{"formula": "Rb2KNi2F7", "sg": "I4/mmm", "xc": "r²SCAN", "largest local spin magnetic moment μ_spin [μB]": 1.730}
{"formula": "Al₂FeLa₃O₉", "sg": "P4/mmm", "xc": "r²SCAN", "remark": "doubtful", "largest local spin magnetic moment μ_spin [μB]": 2.210}
{"formula": "strontium iron niobate", "sg": "P4/mmm", "case": "biaxially strained by +4.5% in the (110) plane", "xc": "HSE06", "largest local spin magnetic moment μ_spin [μB]": 4.246}
{"formula": "GdNaO₆Si₂", "sg": "P1̄", "xc": "PBE+U", "largest local spin magnetic moment μ_spin [μB]": 6.840}
{"formula": "sodium ferrate", "sg": "Cmcm", "case": "magnetic moments reversed on every other (001) plane", "xc": "r²SCAN", "largest local spin magnetic moment μ_spin [μB]": 1.259, "energy difference E − E(FM start) [meV per Fe atom]": -6.80}
{"formula": "O₁₅Sr₃Ti₄V₂", "sg": "P1", "xc": "PBE+U", "largest local spin magnetic moment μ_spin [μB]": 1.130}
{"formula": "α-MoCl3", "sg": "C2/m", "xc": "HSE06@PBE", "largest local spin magnetic moment μ_spin [μB]": 1.534}
{"formula": "NiAs-type chromium monotelluride", "case": "biaxially strained by -3% in the (0001) plane", "measured": "unstrained CrTe (NiAs type, P63/mmc): ordered moment 2.45 μB (for Cr)", "xc": "HSEsol", "largest local spin magnetic moment μ_spin [μB]": 3.906}